cubic La₃In₅O₁₂ in No. 230 / r²SCAN / atomic volume: 14.9 Å^3/atom
tetragonal Ti₄TaC₄ in No. 87 / r²SCAN / D_calc: 6.78 g/cm3 / decomposition energy ΔEd (compound minus competing phases): 55 meV atom⁻¹ / cohesive energy: 7.25 eV per atom / N(EF): 0.43 per eV per atom
LiMgCl3 in R3c / HSE06 / calculated energy gap: 6.81 eV
monoclinic Cs₂MgSiS₄ in No. 13 / HSE06 / calculated smallest direct gap: 4.27 eV / D_calc: 2.84 g/cm3 / decomposition energy ΔEd (compound minus competing phases): -4 meV atom⁻¹
tetragonal Sr₅In₃ in No. 140 / r²SCAN / shear modulus G: 10 GPa / Young modulus: 26 GPa
cubic perovskite lead titanate / r²SCAN / D_calc: 8.26 g/cm3 / decomposition energy ΔEd (compound minus competing phases): 30 meV atom⁻¹ / cohesive energy: 5.72 eV per atom; vs experimental value: PbTiO3 (tetragonal, P4mm): density = 7.94 g/cm³ (calculated from crystal structure)
hexagonal Ba(O₂)₂ (barium superoxide) in No. 194 / r2SCAN+rVV10 / maximum local magnetic moment: 0.41 μB / saturation magnetisation μ_0M_s: 0.33 T / modulus of the electron spin polarization P(EF): 100 % / energy gain of the FM state over the most stable alternative spin configuration: 6 meV per magnetic atom
cubic K₃AsO₃ in No. 198 / r2SCAN+rVV10 / EST(h⁺): 0.95 eV / self-trapped hole level depth: 2.03 eV